Calculated properties

## BaNiO2 (space group Cmcm), +2.4% biaxial strain in the (100) plane
r²SCAN results
remark: doubtful
conduction-band effective mass: 1.53 m0

## Br3KYb (space group Pm-3m)
GAM results
conduction-band effective mass: 0.37 m0

## BiS3Sc (space group R3c), ε_biax = +1% in the (0001) plane
r²SCAN results
remark: doubtful
conduction-band effective mass: 0.82 m0

## F6GaH6InN2 (space group Cm), ε_biax = -2% in the (001) plane
GGA-PBEsol results
conduction-band effective mass: 0.55 m0

## BCaO5Sb (space group P3_121)
LAK results
conduction-band effective mass: 0.51 m0

## Ca2H2O3 (space group P-3m1), +1.6% axial strain in the [11-20] direction
rev-vdW-DF2 results
conduction-band effective mass: 0.52 m0

## O5Ta2 (space group C2/m), ε_biax = -1.5% in the (010) plane
HSE results
conduction-band effective mass: 0.68 m0

## KTlO (space group C2/m), -1.2% uniaxial strain along [010]
TASK results
conduction-band effective mass: 0.51 m0

## BrCl2Li2Rb (space group Immm), +0.8% axial strain in the [010] direction
HSE results
conduction-band effective mass: 0.40 m0

## B2GaP3 (space group Imm2)
GGA-PBEsol results
conduction-band effective mass: 0.32 m0

## Pb5GeO8 (space group P-1)
vdW-DF-cx results
remark: doubtful
conduction-band effective mass: 1.36 m0

## Al4GaInSe6 (space group Cm)
r2SCAN+rVV10 results
remark: doubtful
conduction-band effective mass: 0.34 m0